| formula | space group | case | functional | remark | result |
|---|---|---|---|---|---|
| W2Co3Ag3 | Amm2, orthorhombic | at 2.5 GPa | MS1 | - | density of states within about 0.2 eV of the Fermi energy 0.950 states/eV per atom |
| Ta4Mo3 | R3m, rhombohedral | - | GGA-PBEsol | - | density of states within about 0.2 eV of the Fermi energy 0.794 states/eV per atom; relative energy E_rel (reference: C2/m structure) 55.55 meV atom⁻¹ |
| Y2Ta2Rh3 | R-3m, rhombohedral | - | r²SCAN | - | density of states within about 0.2 eV of the Fermi energy 0.640 states/eV per atom |
| TiAu3 | Pmmn | - | HSE | - | density of states within about 0.2 eV of the Fermi energy 0.405 states/eV per atom |
| CaRuAs | P4/nmm, tetragonal | - | rVV10+SOC | - | density of states within about 0.2 eV of the Fermi energy 0.797 states/eV per atom |
| MnFe3Pd3Ni | Pmm2 | - | MS-PBEl | - | density of states within about 0.2 eV of the Fermi energy 0.593 states/eV per atom; spin polarization P close to the Fermi level -49.96 %; maximum site-projected spin moment 3.850 μ_B |
| LiScPdNi | F-43m | - | HSE | - | density of states within about 0.2 eV of the Fermi energy 0.374 states/eV per atom; Fermi-surface average of v_F 7.095 10⁵ m/s |
| Ru2Pt7 | P-31m, trigonal | - | BLYP | - | density of states within about 0.2 eV of the Fermi energy 1.479 states/eV per atom |
| RbCuCoTe2 | I-4m2, tetragonal | - | DFT-LDA | - | density of states within about 0.2 eV of the Fermi energy 1.076 states/eV per atom; spin polarization P close to the Fermi level -59.50 %; maximum site-projected spin moment 1.783 μ_B |
| CrAuPd6 | P4/mmm, tetragonal | - | HSE | not the ground state | density of states within about 0.2 eV of the Fermi energy 0.635 states/eV per atom; spin polarization P close to the Fermi level 56.69 %; maximum site-projected spin moment 3.596 μ_B |
| Ca8Co | Fm-3m, cubic | - | vdW-DF-C09 | doubtful | density of states within about 0.2 eV of the Fermi energy 0.681 states/eV per atom |
| 3R-niobium(IV) sulfide | - | +2% uniaxial strain along [11-20] | rev-vdW-DF2 | doubtful: the average over energy may be far from the value at the Fermi level itself, and can even change the other way | density of states within about 0.2 eV of the Fermi energy 0.944 states/eV per atom |
| Ag6ZnGa | P4/mmm, tetragonal | - | PBEsol+D3(BJ) | - | density of states within about 0.2 eV of the Fermi energy 0.304 states/eV per atom |
| Sn5C4O | Immm, orthorhombic | +3% biaxial strain in the (001) plane, other dimensions held | HSE | - | density of states within about 0.2 eV of the Fermi energy 0.135 states/eV per atom; total energy per atom referenced to zero strain 28.13 meV atom⁻¹; mean biaxial stress (tension positive) 10.17 GPa |
| hcp copper | - | +1.5% biaxial strain in the (0001) plane | r²SCAN | - | density of states within about 0.2 eV of the Fermi energy 0.309 states/eV per atom; Fermi-surface average of v_F 10.06 10⁵ m/s; total energy per atom referenced to zero strain 4.457 meV atom⁻¹; mean biaxial stress (tension positive) 4.448 GPa |
| delta-tungsten monocarbide | - | +2.4% uniaxial strain along [1-100] | GGA-PBEsol | - | density of states within about 0.2 eV of the Fermi energy 0.152 states/eV per atom; Fermi-surface average of v_F 5.268 10⁵ m/s; total energy per atom referenced to zero strain 10.76 meV atom⁻¹; tension-positive uniaxial stress 14.57 GPa |